DFT results

According to r2SCAN+rVV10, Mg-substituted wurtzite ZnO (50% of all cation sites) with substitution limited to every second c-plane cation layer (no external stress, supercell composition Zn₂₄Mg₂₄O₄₈) has an average Z*_Born(Mg) for directions perpendicular to c of 1.80 e, an average Born effective charge of Mg, ∥ c of 2.04 e, an average Z*_Born(Zn) for directions perpendicular to c of 2.08 e, an average Born effective charge of Zn, ∥ c of 1.91 e, an average Z*_Born(O) for directions perpendicular to c of -1.94 e and an average Born effective charge of O, ∥ c of -1.97 e.